Calculated properties

orthorhombic Al8N2P4SbAs in Fmm2 by PET-OMAD-S (machine-learned potential) -> mean atomic volume 18.4 A^3/atom
Ba2SrCa in P4mm, (110) surface, 13.5 Å film by HSE06 hybrid DFT -> calculated band-gap energy 0.00 eV
trigonal tantalum disilicide in P3_212 by SCAN+rVV10 -> density of states within about 0.4 eV of the Fermi energy 0.290 states/eV per atom
monoclinic Sr4O3F2 in C2/m, (001)-oriented surface, 15.3 Å film by r2SCAN meta-GGA -> mean nearest-neighbour distance 2.464 Å, geometric slab thickness excluding atomic radii 13.39 Å, shortest nearest-neighbor distance 2.415 Å
orthorhombic intermetallic SrMg4Zn in Pmma, Cd_{Mg} defect (next to 6 Mg, 4 Sr and 2 Zn), 1 in 16 by HSE06 hybrid DFT -> density of states within about 0.4 eV of the Fermi energy 0.414 states/eV per atom
orthorhombic intermetallic Ru7CoAl8 in Cmmm, Cu_{Ru} defect (site 1 of 4), 1 in 14 by DFT (PBEsol) -> density of states within about 0.4 eV of the Fermi energy 0.686 states/eV per atom
Cd3Hg2S2Se3 in R3m by Stillinger-Weber (force field) -> B0 57 GPa
SrMgTiPt2 in I-4m2 by r2SCAN meta-GGA -> lattice parameter a 4.293 Å, cell parameter along the c axis 11.46 Å
NaYCoWO6 in P21, neutral Y-on-Na antisite, 40-atom cell by HISS (remark: doubtful) -> calculated largest Eg near the Fermi energy 3.035 eV, calculated HOMO-LUMO energy gap ΔEHL 0.643 eV
trigonal intermetallic SrCa3Cu4 in P3m1 by HSE12 -> density of states within about 0.4 eV of the Fermi energy 0.473 states/eV per atom
orthorhombic V2Cr2GaSe8 (vanadium chromium gallium selenide) in Imm2 by r2SCAN meta-GGA -> density of states within about 0.4 eV of the Fermi energy 0.270 states/eV per atom, degree of spin polarisation around EF 96.53 %, largest atomic spin magnetic moment 2.988 μ_B
La4FeRuRh2Ge8 in Cm by LAK (remark: doubtful: it includes the strain energy of another functional's geometry) -> La2FeRhGe4–La2RuRhGe4 mixing energy (Amm2 endmembers as reference) -1.439 meV atom⁻¹